Simulation summary

Compound	Case	Method	Remark	Energy penalty for interstitial occupancy by O relative to its most stable state there [eV]
O diffusion along the Mo(110)/β-Si<sub>3</sub>N<sub>4</sub>(0001) coincidence interface	15:2 surface unit cells, twist angle 19.5°, in-plane strain in Si<sub>3</sub>N<sub>4</sub> of 3.6% and 1.5%	PBEsol	the same calculation in r2SCAN missed its lab check; an idealized interface; metastable, as the host can rebuild around the defect; some host atoms leave their sites in the lowest form	0.00
O diffusion along the coincidence interface of Cu(111) with N-terminated wurtzite AlN(000-1)	13:9 surface unit cells, twist angle 13.9°, in-plane strain in AlN of -2.2% and -2.2%	PBEsol	the same calculation in r2SCAN missed its lab check; an idealized interface; some host atoms leave their sites in the lowest form; the cell's two interfaces act on each other across the thin layer	0.00